Computed values

r2SCAN run on CaCu3 (R-3m) finished: volume = 18 Å³ per atom
r²SCAN+SOC run on Pt2Cu13 (P-1), (001) surface, 10.9 Å film finished: density of states within about 0.2 eV of the Fermi level = 0.326 states/eV per atom
PBEsol run on CaYO2Cl (C2/m), S substituting for Cl, 1 in 6 finished: net spin moment of the cell = 1 μB, largest spin moment on one atom = 0.519 μB
r2SCAN run on CdSiAsP (I212121) finished: lattice constant a = 5.762 Å, lattice constant b = 5.844 Å, lattice constant c = 10.71 Å